According to DFT-PBE, the (10-10) surface of wurtzite InP (space group P63mc) (3.6 Å film) has an electron affinity of 3.38 eV. As measured, InP (zinc blende, F-43m) has an electron affinity of 4.38 eV (300 K).
According to DFT-PBE, a (110) slab of cubic ordered Sn0.5Ge0.5 (space group F-43m) (H-passivated thin film, t = 8.8 Å) has an electron affinity of 3.97 eV.